First-principles data

| Compound | Space group | System | Method | Remark | Result |
|---|---|---|---|---|---|
| alpha-Al2O3 | - | Ru_i, total magnetic moment 2 μB for q = +4 and 1 μB for q = +3 | HISS + one-dimensional multiphonon theory with HSE06 coupling | the same atoms are lower as another defect; it has rearranged away from the named sites; an unsure charge correction; the repulsion is overstated; such values missed their lab check badly, and real capture can be far faster | hole trapping cross-section at room temperature, direct multiphonon mechanism, trap charge +3 before capture 2.2e-22 cm² |
| YAl3N4 | Cm | W_Y, ordered alloy | r2SCAN | - | nearest-neighbour W–N distance, charge state 0 1.95 Å; off-centre displacement of the W atom at charge 0 0.25 Å |
| non-crystalline InGaZnO4 | - | H atom (neighbours In at 1.80 Å (which has 5 O), In at 2.25 Å (5 O), In at 2.35 Å (5 O); nearest O at 2.28 and 2.45 Å) at an O vacancy holding one H (charge -1; as H on metal; the missing O was bonded to 3 In and 1 Ga; nearest metals Ga at 1.5 Å, Zn at 1.9 Å, Ga at 2.2 Å, Zn at 3.2 Å and Ga at 3.3 Å) | LAK on r²SCAN geometries | such values missed their lab check, which had only other elements; a learned potential made the glass; metals trap two of the electrons, and in HSE06 such forms are almost never as stable as charge +1 | ²H C_Q 0.043 MHz; EFG asymmetry parameter η 0.13 |
| amorphous SiO2 with 2.1 OSiMe3 and 2.1 OH per nm² | - | Mo atom (in F5Mo; bonded to 5 F, and to C of the surface) of reacted MoF6 (split into CH3F5Mo (with CH3 from the slab, with no bond to the surface) and F (on Si)), θ = 0.69 nm⁻² | r²SCAN+rVV10 | one small patch, and a learned potential made the glass; the surface is metastable, as it has a lower form; other products may be lower | minimum bond distance r_min(Mo–F) 1.84 Å; longest Mo–F bond length 1.87 Å; interatomic distance of the Mo-C bond (adsorbate to substrate) 2.13 Å; vertical distance above the highest heavy atom of the adsorbate-free surface -0.2 Å |
| Si-I | - | (C_i + H_i) complex, charge -1, C1 symmetry, local vibrational mode: the 2nd highest of 6, a bend or wag of H across its bond to C | RPBE at r²SCAN's lattice | - | ω_harm (64-site cell, 1 k-point) 1039 cm⁻¹ |
| bare Ru(0001) | - | reaction HfCp(NMe2)3 → Hf(C5H5)(NMe2)2* + NMe2* (HfCp(NMe2)3 = (cyclopentadienyl)tris(dimethylamido)hafnium) at a full inhibitor layer of acetylacetone (enol) (bound by Hacac → C5H7O2* + ½ H2; 2.5 per nm²), less one molecule per cell,, 1.57 nm² cell | optB88-vdW//r²SCAN+rVV10 | not checked against measurements; from a constrained structure, not a true saddle | transition-state energy referenced to the reactants at infinite separation 0.56 eV; activation barrier from the adsorbed state 1.81 eV; TS energy on the inhibited surface relative to that on the uninhibited surface, each at its best site 2.27 eV |
| monoclinic HfO2 | P21/c | interstitial Co, charge +2, spin 1/2, about Ci symmetry, nucleus: Co with 4 O at 1.87 to 1.89 Å and 2 Hf at 2.53 Å, part of the defect and with the most spin | DD-PBE0 on HSE06 geometries | not checked against measurements | e²Qq/h (⁵⁹Co) 68.8 MHz |
| gas-phase dissociative electron attachment e⁻ + HfCp(OH) → HfCp + OH⁻ | - | - | ωB97M-V//ωB97X-D3(BJ) | not checked against measurements; spin-contaminated | thermochemical onset at 0 K 4.05 eV |
| free pair of neutral magnesium and argon atoms | - | collision: head-on, energy: CM frame, electronic state: lowest found | scalar-relativistic Hartree-Fock | not checked against measurements | minimum approach distance at an energy of 1000 eV 0.4103 Å; minimum approach distance at an energy of 3000 eV 0.247 Å |
| [Ag(NH3)4]⁺ in aqueous solution | - | tetrahedral shape, 2S + 1 = 1 | ωB97M-V/SMD//B3LYP-D4 with 12 explicit outer waters | a species often fell apart among outer waters | Σq_IAO(outer H2O) 0.05 e |
| layered hexagonal (held flat) GaN with La on 33.3% of the cation sites | - | clamped to the wurtzite phase's (0001) plane at +1% biaxial strain, one quasi-random Ga32La16N48 cell | r2SCAN | not checked against measurements | energy relative to the wurtzite film 281.0 meV per formula unit |
| rocksalt MgO | - | (F_O + H_i) complex, charge 0, atom: Mg with 1 F at 1.89 Å and 5 O at 2.00 to 2.15 Å, 1.9 Å from the defect | HSE06 ΔSCF on r²SCAN geometries | such values missed their lab check, which had only other elements; the frozen core may make Mg's shifts 10 to 20% too large | binding-energy shift of the Mg 2p photoemission peak from its position in the defect-free material 0.16 eV |
| LaNiP | P63/mmc | r2SCAN structure | HSE06 | - | product of bulk resistivity and electron mean free path for current along a, with constant mean free path 29.3 ×10⁻¹⁶ Ω m²; product of bulk resistivity and electron mean free path for current along c, with constant mean free path 64.5 ×10⁻¹⁶ Ω m²; resistivity scaling figure of merit ρλ (constant-λ approximation, from orientation-averaged σ) 35.8 ×10⁻¹⁶ Ω m² |
| MoO2Cl2/CoSi2(111) adsorption system, bare substrate with Si-Co-Si trilayer termination | - | intact molecule, surface coverage 0.91 nm^-2 | r²SCAN+rVV10 | partly dissociated, with a bond stretched by over 18% | largest change in Mo-O bond length on adsorption 0.369 Å |
| single Mo adatom on Cu(100) with Ti in a quarter of its top layer | - | - | transition-state theory on RPBE | not checked against measurements; the adatom is metastable, as it's lower once it enters or rearranges the surface; the added element's arrangement is assumed; the prefactor is assumed, and may be tenfold off | single-path rate of place exchange between adatom and surface atom at 25 °C 8.9e+10 s⁻¹; single-path rate of place exchange between adatom and surface atom at 100 °C 2.6e+11 s⁻¹ |
| the gas-phase dissociation SiCpH3 → SiH3 + Cp | - | - | r²SCAN-D4//ωB97X-D3(BJ) | not checked against measurements | ΔE_diss(0 K) 2.71 eV |
| Σ21 (541)[-111] symmetric tilt grain boundary in bcc Nb | - | - | r2SCAN | not checked against measurements | work of cohesion of the perfect crystal across the grain-boundary planes 4.74 J m⁻² |
| bare Mo(110) | - | reaction HexSH → C6H13* + S* + H* (in which further bonds part too; HexSH = hexanethiol), 1.12 nm² cell | r²SCAN+rVV10 | not checked against measurements; other bonds change too | ΔE, separated reactants → adsorbed products -5.30 eV |
| an isolated pair of neutral Ne and S atoms | - | lowest electronic state found, relative to the separate atoms | scalar-relativistic Hartree-Fock | not checked against measurements | potential energy of interaction with the atoms 0.8 Å apart 88.20 eV; potential energy of interaction with the atoms 0.9 Å apart 53.20 eV; potential energy of interaction with the atoms 1 Å apart 33.20 eV; potential energy of interaction with the atoms 1.1 Å apart 21.44 eV; potential energy of interaction with the atoms 1.2 Å apart 14.37 eV; potential energy of interaction with the atoms 1.3 Å apart 10.02 eV |
| cyclo[C(CH2CH3)(O)CHCHCHCH]* → EtCp* + O* on Rh(111) | - | - | r²SCAN+rVV10//rev-vdW-DF2 | the same calculation in rev-vdW-DF2 missed its lab check; the slab's lower magnetic state isn't used | activation energy from the adsorbed reactant 0.38 eV |
| gas-phase dissociation Cu(allyl)⁻ (rearranged) → Cu⁻ + allyl | - | - | ωB97M-V//ωB97X-D3(BJ) | not checked against measurements | dissociation energy at 0 K 1.29 eV |
| the reactant complex of the gas-phase reaction WCl5 + Si(OH)2(OSiH3)2 → W(OSi(OH)(OSiH3)2)Cl4 + HCl | - | doublet; second reactant: a molecular model of a geminal silanol; surface modeled: silica | ωB97M-V//ωB97X-D3(BJ) | not checked against measurements; strong spin-orbit coupling is left out | enthalpy at 298 K with respect to the infinitely separated reactants -87.9 kJ/mol |
| gas-phase dissociative electron attachment e⁻ + InH2(hmds) → InH2⁻ + hmds | - | hmds: bis(trimethylsilyl)amido | PBE0-D3(BJ)//ωB97X-D3(BJ) | not checked against measurements | thermochemical onset at 0 K 2.04 eV |
| Al3Sc | Pm-3m | free-standing 0.46 nm diameter [111] nanowire, 7 atoms per repeat, as Al5Sc2 | r2SCAN | not checked against measurements; partly reconstructed from the ideal cut; magnetic here, unlike the bulk, perhaps spuriously | per-atom excess energy E_exc vs. bulk (0 K, extra atoms vs. Sc metal) 1.578 eV atom⁻¹; nominal-area surface energy γ (0 K, excess atoms at the chemical potential of bulk Sc metal) 1.72 J m⁻² |